{"compound": "CsKNa2Te2", "space_group": "P4mm", "method": "r2SCAN+rVV10, Reuss's bound at 300 K", "KR (300 K, r2SCAN+rVV10) [GPa]": 16.3}
{"compound": "Na2CdSiSe4", "space_group": "I-42m", "method": "r2SCAN+rVV10, Reuss's bound at 300 K", "KR (300 K, r2SCAN+rVV10) [GPa]": 28}
{"compound": "NaTlTe", "space_group": "P4/nmm", "method": "r2SCAN+rVV10, Reuss's bound at 300 K", "KR (300 K, r2SCAN+rVV10) [GPa]": 19.7}